Crystal; Symmetry; experiment; Theory; Remark; Result
Zr2Ni2GeSb; I-42d; -; MACE-MPA-0 (machine-learned potential); -; cell volume per atom 18.1 Å³ per atom
NbAl3; Pm-3m, no. 221; NbAl3 (I4/mmm): formation enthalpy = -28.4 kcal/mol, or -0.308 eV/atom (298 K); DFT-LDA; doubtful: it includes the strain energy of another functional's geometry; E_form -0.28 eV/atom
Mg2ZrSiO6; R3, no. 146; -; HLE17; doubtful; reciprocal of the direction-averaged inverse hole effective mass 4.322 m₀
hexagonal diamond Si; P63/mmc; -; HSE06+BSE; -; median energy of optical excitations 4.050 eV